Computed values

r²SCAN+rVV10 run on V2SiTe4 [P21/c] finished: VBM-referenced center of mass of the occupied Te 5p partial DOS = -2.97 eV
r²SCAN+U run on Rb2UBr6 [Fm-3m] finished: VBM-referenced center of mass of the occupied Br 4p partial DOS = -2.03 eV
r²SCAN+rVV10 run on RbTlIBr [P4/mmm] finished: VBM-referenced center of mass of the occupied I 5p partial DOS = -1.41 eV, occupation n_4p per Br atom = 5.5, VBM-referenced center of mass of the occupied Br 4p partial DOS = -1.54 eV
r²SCAN+rVV10 run on CsRbSiTe3 [C2/m] finished: VBM-referenced center of mass of the occupied Te 5s partial DOS = -10.11 eV, occupation n_5p per Te atom = 4.7, VBM-referenced center of mass of the occupied Te 5p partial DOS = -1.44 eV
r²SCAN+rVV10 run on FrSnSe2S [P-1] finished: VBM-referenced center of mass of the occupied S 3p partial DOS = -1.99 eV
r²SCAN+rVV10 run on Rb2PbZn2Se4 [C2/m] finished: VBM-referenced center of mass of the occupied Zn 3d partial DOS = -6.95 eV, occupation n_4p per Se atom = 5.1, VBM-referenced center of mass of the occupied Se 4p partial DOS = -2.30 eV
r²SCAN+rVV10 run on AgPb2HCl6 [P21/c] finished: VBM-referenced center of mass of the occupied H 1s partial DOS = -6.11 eV, occupation n_3p per Cl atom = 5.5, VBM-referenced center of mass of the occupied Cl 3p partial DOS = -2.35 eV
r²SCAN+rVV10 run on chalcopyrite lithium indium telluride [I-42d] finished: VBM-referenced center of mass of the occupied Te 5p partial DOS = -1.62 eV